DFT (r2SCAN) gives the Cu2 Ge1 Hg1 S3 Se1 (110) surface (Cm) a surface energy σ of 0.4 J m⁻².
DFT (PBEsol) predicts that the Al47 Mn1 Sc16 (112) surface (I4/mmm) has a surface energy σ of 1.6 J m⁻².
DFT (r2SCAN) gives the Ag2 S4 Sn1 Zn1 (213) surface (I4̄) (remark: may be polar) a surface energy σ of 0.5 J m⁻².
DFT (r2SCAN) gives the Ge7 In16 Sn1 Te32 (121) surface (I4̄) (remark: may be polar) a surface energy σ of 0.2 J m⁻².
r2SCAN+rVV10 gives the Ga1 O1 Sc3 (221) surface (Pm3̄m) (remark: perhaps lowered by a distortion) a surface energy σ of 1.6 J m⁻².
DFT (r2SCAN) gives the N24 V47 W1 (021) surface (Cm) a surface energy σ of 2.9 J m⁻².
DFT (r2SCAN) predicts that the Al24 Pt1 Ti7 (111) surface (P4/mmm) has a surface energy σ of 1.4 J m⁻².
DFT (r2SCAN) predicts that the O8 Rb1 V3 (101̄) surface (P2₁/m) has a surface energy σ of 0.3 J m⁻².
DFT (LDA) predicts that the Ge1 Si1 Ti1 (111̄) surface (C2/c) has a surface energy σ of 1.7 J m⁻².
DFT (r2SCAN) gives the Fe3 Mo6 N2 Ni1 (010) surface (P2₁) a surface energy σ of 2.9 J m⁻².
DFT (r2SCAN) predicts that the (201) surface of YPt2Si (Pnma) has a surface energy σ of 1.5 J m⁻².
DFT (r2SCAN) predicts that the Tc2 Ti1 W1 (211) surface (Fm3̄m) has a surface energy σ of 3.4 J m⁻².
DFT (r2SCAN) gives the Fe2 Ga3 (0001) surface (P3̄m1) a surface energy σ of 1.5 J m⁻².
r2SCAN+U gives the (10-1) surface of Y16WMo15O48 (P-1) a surface energy σ of 1.6 J m⁻².
DFT (r2SCAN) predicts that the (010) surface of Cs12PbHg11Sb12Se36 (Cm) has a surface energy σ of 0.2 J m⁻².
r2SCAN+rVV10 gives the P2 Se6 Zr1 (0001) surface (R3) a surface energy σ of 0.1 J m⁻².
DFT (r2SCAN) gives the La5 O12 Ta2 (101̄) surface (C2/m) a surface energy σ of 0.9 J m⁻².
DFT (r2SCAN) predicts that the Ge7 In1 Sc16 Se32 (100) surface (P4̄3m) has a surface energy σ of 0.4 J m⁻².
r2SCAN+rVV10 gives the (131) surface of CsHgSbSe3 (Cmc21) (remark: perhaps lowered by a distortion) a surface energy σ of 0.3 J m⁻².
DFT (r2SCAN) gives the (01-11) surface of CaBeO2 (P3121) a surface energy σ of 1.4 J m⁻².
r2SCAN+U+rVV10 gives the Cu1 F6 Sr2 (100) surface (Cmce) a surface energy σ of 0.6 J m⁻².
r2SCAN+rVV10 gives the A15 Nb₃Sn (221) surface (Pm3̄n) a surface energy σ of 2.4 J m⁻².
DFT (r2SCAN) predicts that the Ba1 O3 Ta1 (310) surface (Pm3̄m) has a surface energy σ of 1.2 J m⁻².
DFT (r2SCAN) predicts that the B6 Ta3 Ti2 (111) surface (Amm2) has a surface energy σ of 3.4 J m⁻².